First-principles data

1. orthorhombic Br₃CsPb(101), Br-terminated, with Cs beneath: r²SCAN+rVV10 directionally averaged tensile surface stress 0.1 N/m
2. Mg₂NSc₆(110) in Fm3̄m, #225, terminated by 2 Sc, with Sc₂Mg₂N beneath: r2SCAN directionally averaged tensile surface stress 0.6 N/m
3. MgFeSi2O6 in C2/c, (110) surface, ending in O over Fe: r²SCAN+U directionally averaged tensile surface stress 1.7 N/m
4. Pt2Mo-type Ni₂V(110) in Immm, #71, Ni2V-terminated, with Ni2V beneath: r2SCAN directionally averaged tensile surface stress 3.0 N/m
5. rutile NbO₂(110), O-terminated, with Nb₂O₂ beneath: r2SCAN directionally averaged tensile surface stress -2.0 N/m
6. Co₄Ni(101) in I4/m, #87, Co-terminated, with Co and Ni beneath: r2SCAN directionally averaged tensile surface stress 1.1 N/m
7. B₂LaRu₃(101̄0) in P6/mmm, #191, terminated by a half layer of LaRu, with B beneath: r2SCAN directionally averaged tensile surface stress 1.2 N/m
8. Cd₂OS(001) in I4̄2d, #122, terminated by a half layer of Cd, with OS beneath: r2SCAN directionally averaged tensile surface stress -0.2 N/m
9. GaLaS₄Sr(001) in P2₁/m, #11, Sr-terminated, with S beneath: r²SCAN+rVV10 directionally averaged tensile surface stress 0.1 N/m
10. Cu₂Sn₂Sr(401̄) in C2/m, #12, Cu-terminated, with SrSn₂ beneath: r2SCAN directionally averaged tensile surface stress 0.4 N/m
11. lithium niobite (LiNbO₂), (0001) surface plane, terminated by a half layer of Li, with O beneath: r2SCAN (remark: The ionisation energy lies outside the usual range, so it may be wrong) directionally averaged tensile surface stress -1.1 N/m
12. Cs₂F₆Tc(0001) in P3̄m1, #164, Cs-terminated, with 3 F beneath: r2SCAN directionally averaged tensile surface stress 0.0 N/m